{"compound": "Cu(111) clean surface", "system": "reaction C5H5* + H* → CpH (ligand's removal by adsorbed hydrogen; following CpH → C5H5* + H*), slab model with a 0.88 nm² lateral cell", "method": "r²SCAN+rVV10", "d(H–C) at the TS (bond formed) [Å]": 1.47, "TS bond length r(H–Cu), shortest of 3 bonds broken in the reaction [Å]": 1.67, "TS bond length r(H–Cu), longest of 3 bonds broken in the reaction [Å]": 3.13, "TS bond length r(C–Cu), shortest of 5 bonds broken in the reaction [Å]": 2.16, "TS bond length r(C–Cu), longest of 5 bonds broken in the reaction [Å]": 2.99, "lower bound on ν_imag at the transition state [cm-1]": 1138}
{"compound": "H:Si(100)-2×1 with both atoms of every dimer singly terminated", "system": "reaction Si-H* + La(iPrCp)3 → Si-La(iPrCp)2* + iPrCpH (ligand exchange on a hydrogen-ended surface), simulation box cross-sectional area: 1.18 nm2", "method": "r²SCAN+rVV10", "remark": "crowded by its periodic images", "TS bond length of the new H-C bond [Å]": 1.37, "TS bond length of the new La-Si bond [Å]": 3.57, "saddle-point distance R(Si···H) of the bond broken in the reaction [Å]": 1.97, "La-C distance at the transition state (a bond that the reaction breaks, shortest of 5) [Å]": 2.93, "La-C distance at the transition state (a bond that the reaction breaks, longest of 5) [Å]": 2.99, "lower bound on the magnitude of the TS imaginary frequency [cm-1]": 781}
{"compound": "SiO₂(101) (α-cristobalite, 4.9 single silanols/nm²)", "system": "reaction Sn-O-H* + GaMe3 → Sn-O-GaMe2* + CH4 (next cycle's ligand exchange; following O-H* + SnCl4 → O-SnCl3* + HCl and then O-SnCl3* + H2O → O-SnCl2(OH)* + HCl and then O-SnCl2(OH)* + H2O → O-SnCl(OH)2* + HCl and then O-SnCl(OH)2* + H2O → O-Sn(OH)3* + HCl; the grafted Sn is bonded to one O and one OH of the surface), simulation box cross-sectional area: 1.63 nm2", "method": "r²SCAN+rVV10", "remark": "the starting surface has a lower form", "TS bond length of the new H-C bond [Å]": 1.36, "TS bond length of the new Ga-O bond [Å]": 3.12, "saddle-point distance R(O···H) of the bond broken in the reaction [Å]": 1.29, "saddle-point distance R(Ga···C) of the bond broken in the reaction [Å]": 2.19, "lower bound on the magnitude of the TS imaginary frequency [cm-1]": 1082}